{"compound": "amorphous In-Ga-Zn oxide (In:Ga:Zn = 4:1:1)", "system": "O atom (bonded to 4 In; 3.40 Å from the defect) at an O vacancy (charge 0; the missing O was bonded to 4 In; nearest metals In at 1.6 Å, In at 2.0 Å, In at 2.2 Å, In at 2.6 Å and Ga at 3.7 Å)", "method": "DFT-r2SCAN", "remark": "not checked against measurements; a learned potential made the glass; it may ionize in a larger cell; with the core hole its sign may differ", "initial-state contribution to the O 1s binding energy shift from the average over O atoms in the defect-free film [eV]": -0.40, "O 1s binding energy shift without final-state effects, relative to the same atom in the absence of the defect [eV]": 0.06}
{"compound": "am-InGaZnO4", "system": "O atom (bonded to 1 In, 1 Ga and 1 Zn; 3.30 Å from the defect) at interstitial H (charge -1; as H on metal; nearest metals Zn at 1.7 Å, Zn at 1.7 Å, Zn at 2.6 Å, Zn at 2.8 Å and Zn at 3.3 Å)", "method": "DFT-r2SCAN", "remark": "not checked against measurements; a learned potential made the glass; usually not the lowest form at this charge; includes a lasting rearrangement of the glass; without the cell's charged background, about 0.2 eV higher per unit of positive charge; with the core hole its sign may differ", "initial-state contribution to the O 1s binding energy shift from the average over O atoms in the defect-free film [eV]": -0.31, "O 1s binding energy shift without final-state effects, relative to the same atom in the absence of the defect [eV]": 0.14}
{"compound": "amorphous InGaZnO_x (In/Ga/Zn molar ratio 1/1/2)", "system": "O atom (bonded to 1 Ga and 3 Zn; 3.68 Å from the defect) at an O vacancy holding two H (charge 0; as two H on metals; the missing O was bonded to 1 In, 1 Ga and 2 Zn; nearest metals In at 1.9 Å, Zn at 2.4 Å, Zn at 2.4 Å, Ga at 2.7 Å and Zn at 3.4 Å)", "method": "DFT-r2SCAN", "remark": "not checked against measurements; a learned potential made the glass; includes a lasting rearrangement of the glass; with the core hole its sign may differ", "initial-state contribution to the O 1s binding energy shift from the average over O atoms in the defect-free film [eV]": -0.16, "O 1s binding energy shift without final-state effects, relative to the same atom in the absence of the defect [eV]": 0.01}
{"compound": "amorphous InGaZnO_x (In/Ga/Zn molar ratio 3/1/1)", "system": "O atom (bonded to 4 In; 3.22 Å from the defect) at an O vacancy holding two H (charge +2; as one H on metal and a hydroxyl; the missing O was bonded to 3 In; nearest metals In at 1.8 Å, In at 2.5 Å, In at 2.7 Å, Zn at 3.3 Å and In at 3.5 Å)", "method": "DFT-r2SCAN", "remark": "not checked against measurements; a learned potential made the glass; without the cell's charged background, about 0.2 eV higher per unit of positive charge; with the core hole its sign may differ", "initial-state contribution to the O 1s binding energy shift from the average over O atoms in the defect-free film [eV]": 0.29, "O 1s binding energy shift without final-state effects, relative to the same atom in the absence of the defect [eV]": 0.04}
{"compound": "amorphous InGaZnO_x (In/Ga/Zn molar ratio 1/2/1)", "system": "O atom (bonded to 2 In and 2 Ga; 3.51 Å from the defect) at interstitial H (charge -1; as H on metal; nearest metals Zn at 1.6 Å, In at 1.9 Å, Ga at 2.8 Å, In at 2.9 Å and In at 2.9 Å)", "method": "DFT-r2SCAN", "remark": "not checked against measurements; a learned potential made the glass; usually not the lowest form at this charge; without the cell's charged background, about 0.2 eV higher per unit of positive charge; with the core hole its sign may differ", "initial-state contribution to the O 1s binding energy shift from the average over O atoms in the defect-free film [eV]": -0.10, "O 1s binding energy shift without final-state effects, relative to the same atom in the absence of the defect [eV]": -0.10}
{"compound": "amorphous InGaZnO_x (In/Ga/Zn molar ratio 2/1/2)", "system": "O atom (bonded to 2 In, 1 Ga and 1 Zn; 2.27 Å from the defect) at interstitial H (charge +1; as a hydroxyl; nearest metals Ga at 2.3 Å, Zn at 2.4 Å, Ga at 2.5 Å, Ga at 2.9 Å and In at 3.3 Å)", "method": "DFT-r2SCAN", "remark": "not checked against measurements; a learned potential made the glass; includes a lasting rearrangement of the glass; without the cell's charged background, about 0.2 eV higher per unit of positive charge; with the core hole its sign may differ", "initial-state contribution to the O 1s binding energy shift from the average over O atoms in the defect-free film [eV]": 0.29, "O 1s binding energy shift without final-state effects, relative to the same atom in the absence of the defect [eV]": 0.04}